First-principles data

Crystal; Case; Method; Remark; Gibbs adsorption energy within the harmonic approximation at 200 °C and 10 Pa [eV]; Gibbs adsorption energy within the harmonic approximation at 300 °C and 10 Pa [eV]; Gibbs adsorption energy within the harmonic approximation at 400 °C and 10 Pa [eV]
Al(C2H5)2(dmap) adsorbed on Al/Cu-terminated η2-CuAl(001) (axes b < c < a); dmap: 1-dimethylamino-2-propoxide; optB88-vdW//rev-vdW-DF2; the same calculation in rev-vdW-DF2 missed its lab check on binding energies; -0.72; -0.41; -0.11
Al(C2H5)2Cl adsorbed on the (100) facet of NiAl with Al as the terminating layer; -; r2SCAN+rVV10//rev-vdW-DF2; "the same calculation in rev-vdW-DF2 missed its lab check on binding energies; some starts fell apart, so it may be short-lived"; -0.92; -0.64; -0.37
Al(MeCp)I2 adsorbed on Al-terminated D023-ZrAl3(110); -; r2SCAN+rVV10//rev-vdW-DF2; "the same calculation in rev-vdW-DF2 missed its lab check on binding energies; some starts fell apart, so it may be short-lived"; -1.04; -0.75; -0.47
Al(CH3)2Cl adsorbed on the Rh(100) surface; -; r2SCAN+rVV10//rev-vdW-DF2; "the same calculation in rev-vdW-DF2 missed its lab check on binding energies; some starts fell apart, so it may be short-lived"; -1.34; -1.06; -0.78